DFT results

At the Boltzmann equation in the hybrid HSE06 level, tetragonal potassium yttrium fluoride KYF4 (space group P4/mmm) (temperature: 300) shows a Tr(κph)/3 at 300 K at the HSE06 level of 4.4 W/m·K, a smallest principal value of the HSE06 BTE lattice thermal conductivity tensor at 300 K of 2.53 W/m·K, a κph anisotropy ratio (max/min, 300 K, HSE06-BTE) of 2.13, an avg. phonon linewidth/frequency (300 K, BTE, HSE06) of 4.60 % and a coherence (tunnelling) conductivity normalised to total κL at 300 K (HSE06 + BTE) of 8.00 %. According to Boltzmann equation in the hybrid HSE06, monoclinic Ga2Co2GeO8 (space group C2/m) (temperature: 300) has a Tr(κph)/3 at 300 K at the HSE06 level of 28.8 W/m·K, a smallest principal value of the HSE06 BTE lattice thermal conductivity tensor at 300 K of 16.54 W/m·K, a κph anisotropy ratio (max/min, 300 K, HSE06-BTE) of 2.90, an avg. phonon linewidth/frequency (300 K, BTE, HSE06) of 0.77 % and a coherence (tunnelling) conductivity normalised to total κL at 300 K (HSE06 + BTE) of 0.85 %. According to Boltzmann equation in the hybrid HSE06, CaPtO3 (space group Cmcm) (temperature: 300) has a Tr(κph)/3 at 300 K at the HSE06 level of 26.7 W/m·K, a smallest principal value of the HSE06 BTE lattice thermal conductivity tensor at 300 K of 11.58 W/m·K, a κph anisotropy ratio (max/min, 300 K, HSE06-BTE) of 4.02, an avg. phonon linewidth/frequency (300 K, BTE, HSE06) of 0.77 % and a coherence (tunnelling) conductivity normalised to total κL at 300 K (HSE06 + BTE) of 0.72 %. According to Boltzmann equation in the hybrid HSE06, MgCo2S4 (space group Fd-3m) (temperature: 300) has a Tr(κph)/3 at 300 K at the HSE06 level of 25.9 W/m·K, a smallest principal value of the HSE06 BTE lattice thermal conductivity tensor at 300 K of 25.93 W/m·K, a κph anisotropy ratio (max/min, 300 K, HSE06-BTE) of 1.00, an avg. phonon linewidth/frequency (300 K, BTE, HSE06) of 0.38 % and a coherence (tunnelling) conductivity normalised to total κL at 300 K (HSE06 + BTE) of 1.87 %. According to Boltzmann equation in the hybrid HSE06, KCaMoReO8 (space group P2/c) (temperature: 300) has a Tr(κph)/3 at 300 K at the HSE06 level of 0.92 W/m·K, a smallest principal value of the HSE06 BTE lattice thermal conductivity tensor at 300 K of 0.60 W/m·K, a κph anisotropy ratio (max/min, 300 K, HSE06-BTE) of 2.00, an avg. phonon linewidth/frequency (300 K, BTE, HSE06) of 5.65 % and a coherence (tunnelling) conductivity normalised to total κL at 300 K (HSE06 + BTE) of 35.04 %. At the Boltzmann equation in the hybrid HSE06 level, PdPtS2 (space group Pmmm) (temperature: 300) shows a Tr(κph)/3 at 300 K at the HSE06 level of 66.0 W/m·K, a smallest principal value of the HSE06 BTE lattice thermal conductivity tensor at 300 K of 53.04 W/m·K, a κph anisotropy ratio (max/min, 300 K, HSE06-BTE) of 1.65, an avg. phonon linewidth/frequency (300 K, BTE, HSE06) of 0.20 % and a coherence (tunnelling) conductivity normalised to total κL at 300 K (HSE06 + BTE) of 0.00 %. At the Boltzmann equation in the hybrid HSE06 level, orthorhombic lanthanum lutetium scandium oxide LaLuSc2O6 (space group Pmc21) (temperature: 300) shows a Tr(κph)/3 at 300 K at the HSE06 level of 1.97 W/m·K, a smallest principal value of the HSE06 BTE lattice thermal conductivity tensor at 300 K of 1.69 W/m·K, a κph anisotropy ratio (max/min, 300 K, HSE06-BTE) of 1.28, an avg. phonon linewidth/frequency (300 K, BTE, HSE06) of 4.70 % and a coherence (tunnelling) conductivity normalised to total κL at 300 K (HSE06 + BTE) of 27.00 %. According to Boltzmann equation in the hybrid HSE06, trigonal copper gallium rhodium oxide Cu2GaRhO4 (space group P-3m1) (temperature: 300) has a Tr(κph)/3 at 300 K at the HSE06 level of 39.3 W/m·K, a smallest principal value of the HSE06 BTE lattice thermal conductivity tensor at 300 K of 35.27 W/m·K, a κph anisotropy ratio (max/min, 300 K, HSE06-BTE) of 1.34, an avg. phonon linewidth/frequency (300 K, BTE, HSE06) of 1.16 % and a coherence (tunnelling) conductivity normalised to total κL at 300 K (HSE06 + BTE) of 0.48 %.